With r²SCAN-L, we obtain for magnesium silicon arsenide (MgSiAs2) in Pna21, orthorhombic a harmonic mean of the directional hole effective masses of 0.351 m_0.

Calculations on Y2NiCuC in P4/mmm, tetragonal with LDA yield an enthalpy of formation of -0.3 eV atom⁻¹.

With EAM (force field), we obtain for TiAu5 in Cmmm, orthorhombic (under 15 GPa pressure) a wavenumber of the lowest-lying optical phonon at the Brillouin zone centre (negative if imaginary) of 83.85 1/cm.

With HSEsol, we obtain for Rb2ThAu2S4 in C2/m, monoclinic a theoretical energy gap of 1.7 eV.